compound; method; remark; result
amorphous Si92Zr8 oxynitride with 84% N; r2SCAN+rVV10; a learned potential made the glass; "harmonic heat capacity (100 K) 0.164 J/(g K); harmonic heat capacity (150 K) 0.303 J/(g K); harmonic heat capacity (200 K) 0.431 J/(g K); harmonic heat capacity (250 K) 0.543 J/(g K); harmonic heat capacity (300 K) 0.639 J/(g K); harmonic heat capacity (400 K) 0.781 J/(g K)"
glassy 22GeO2-78TeO2 (mol%); r2SCAN+rVV10; a learned potential made the glass; "harmonic heat capacity (500 K) 0.454 J/(g K); harmonic heat capacity (600 K) 0.468 J/(g K)"
glassy As22Se61Te17; r2SCAN+rVV10; a learned potential made the glass; "harmonic heat capacity (100 K) 0.214 J/(g K); harmonic heat capacity (150 K) 0.248 J/(g K); harmonic heat capacity (200 K) 0.264 J/(g K); harmonic heat capacity (250 K) 0.272 J/(g K); harmonic heat capacity (300 K) 0.277 J/(g K); harmonic heat capacity (400 K) 0.282 J/(g K)"
melt-quenched amorphous Fe73Co15B12; r2SCAN; "a learned potential made the glass; some cells are partly ordered"; "harmonic heat capacity (100 K) 0.229 J/(g K); harmonic heat capacity (150 K) 0.325 J/(g K); harmonic heat capacity (200 K) 0.379 J/(g K); harmonic heat capacity (250 K) 0.412 J/(g K); harmonic heat capacity (300 K) 0.433 J/(g K); harmonic heat capacity (400 K) 0.456 J/(g K)"
glassy 55.1ZnO-26.8Ga2O3-18.1In2O3 (mol%); r2SCAN+rVV10; a learned potential made the glass; "harmonic heat capacity (500 K) 0.518 J/(g K); harmonic heat capacity (600 K) 0.533 J/(g K)"
glassy 74.7SnO2-9.9In2O3-8.8WO3-6.6ZnO (mol%); r2SCAN+rVV10; a learned potential made the glass; "harmonic heat capacity (500 K) 0.431 J/(g K); harmonic heat capacity (600 K) 0.446 J/(g K)"
amorphous Si64Al36 oxynitride with 55% N; r2SCAN+rVV10; a learned potential made the glass; "harmonic heat capacity (100 K) 0.195 J/(g K); harmonic heat capacity (150 K) 0.354 J/(g K); harmonic heat capacity (200 K) 0.498 J/(g K); harmonic heat capacity (250 K) 0.622 J/(g K); harmonic heat capacity (300 K) 0.725 J/(g K); harmonic heat capacity (400 K) 0.877 J/(g K)"
glassy 70.7ZrO2-22Ta2O5-7.3TiO2 (mol%); r2SCAN+rVV10; a learned potential made the glass; "harmonic heat capacity (500 K) 0.453 J/(g K); harmonic heat capacity (600 K) 0.468 J/(g K)"
glassy P5Te49Se46; r2SCAN+rVV10; a learned potential made the glass; "harmonic heat capacity (100 K) 0.194 J/(g K); harmonic heat capacity (150 K) 0.218 J/(g K); harmonic heat capacity (200 K) 0.230 J/(g K); harmonic heat capacity (250 K) 0.236 J/(g K); harmonic heat capacity (300 K) 0.239 J/(g K); harmonic heat capacity (400 K) 0.243 J/(g K)"
melt-quenched amorphous Fe50Ni25B25; r2SCAN; a learned potential made the glass; "harmonic heat capacity (500 K) 0.515 J/(g K); harmonic heat capacity (600 K) 0.525 J/(g K)"
amorphous Fe45Co35B15Zr5; r2SCAN; a learned potential made the glass; "harmonic heat capacity (500 K) 0.457 J/(g K); harmonic heat capacity (600 K) 0.463 J/(g K)"
glassy 52.8HfO2-13.8Al2O3-11.9La2O3-21.4ZrO2 (mol%); r2SCAN+rVV10; a learned potential made the glass; "harmonic heat capacity (100 K) 0.141 J/(g K); harmonic heat capacity (150 K) 0.213 J/(g K); harmonic heat capacity (200 K) 0.271 J/(g K); harmonic heat capacity (250 K) 0.314 J/(g K); harmonic heat capacity (300 K) 0.345 J/(g K); harmonic heat capacity (400 K) 0.386 J/(g K)"
glassy As22Ga18S60; r2SCAN+rVV10; a learned potential made the glass; "harmonic heat capacity (100 K) 0.278 J/(g K); harmonic heat capacity (150 K) 0.364 J/(g K); harmonic heat capacity (200 K) 0.415 J/(g K); harmonic heat capacity (250 K) 0.446 J/(g K); harmonic heat capacity (300 K) 0.465 J/(g K); harmonic heat capacity (400 K) 0.486 J/(g K)"
amorphous Si29Ge23S24Se24; r2SCAN+rVV10; a learned potential made the glass; "harmonic heat capacity (500 K) 0.460 J/(g K); harmonic heat capacity (600 K) 0.467 J/(g K)"
glassy 96.4HfO2-3.6La2O3 (mol%); r2SCAN+rVV10; a learned potential made the glass; "harmonic heat capacity (100 K) 0.118 J/(g K); harmonic heat capacity (150 K) 0.173 J/(g K); harmonic heat capacity (200 K) 0.216 J/(g K); harmonic heat capacity (250 K) 0.249 J/(g K); harmonic heat capacity (300 K) 0.273 J/(g K); harmonic heat capacity (400 K) 0.303 J/(g K)"
glassy Si63N18H19 (2.310 g/cc); r2SCAN+rVV10; a learned potential made the glass; "harmonic heat capacity (500 K) 0.975 J/(g K); harmonic heat capacity (600 K) 1.03 J/(g K)"
glassy 56HfO2-29.7SiO2-14.3La2O3 (mol%); r2SCAN+rVV10; a learned potential made the glass; "harmonic heat capacity (100 K) 0.143 J/(g K); harmonic heat capacity (150 K) 0.209 J/(g K); harmonic heat capacity (200 K) 0.260 J/(g K); harmonic heat capacity (250 K) 0.299 J/(g K); harmonic heat capacity (300 K) 0.328 J/(g K); harmonic heat capacity (400 K) 0.368 J/(g K)"
melt-quenched amorphous Fe39Co25P20B16; r2SCAN; a learned potential made the glass; "harmonic heat capacity (500 K) 0.529 J/(g K); harmonic heat capacity (600 K) 0.539 J/(g K)"
glassy 24.2In2O3-44.7ZnO-31.1SnO2 (mol%); r2SCAN+rVV10; a learned potential made the glass; "harmonic heat capacity (500 K) 0.458 J/(g K); harmonic heat capacity (600 K) 0.471 J/(g K)"
melt-quenched amorphous Fe58B21Co16Zr5; r2SCAN; a learned potential made the glass; "harmonic heat capacity (500 K) 0.480 J/(g K); harmonic heat capacity (600 K) 0.489 J/(g K)"
amorphous Fe62B31C7; r2SCAN; a learned potential made the glass; "harmonic heat capacity (500 K) 0.588 J/(g K); harmonic heat capacity (600 K) 0.604 J/(g K)"
glassy Si0.89Zr0.11O0.348N1.101; r2SCAN+rVV10; a learned potential made the glass; "harmonic heat capacity (500 K) 0.854 J/(g K); harmonic heat capacity (600 K) 0.914 J/(g K)"
glassy Hf0.65Si0.35O0.8N0.8; r2SCAN+rVV10; a learned potential made the glass; "harmonic heat capacity (500 K) 0.368 J/(g K); harmonic heat capacity (600 K) 0.385 J/(g K)"
glassy Si51H49 (1.983 g/cc); r2SCAN+rVV10; a learned potential made the glass; "harmonic heat capacity (500 K) 1.22 J/(g K); harmonic heat capacity (600 K) 1.29 J/(g K)"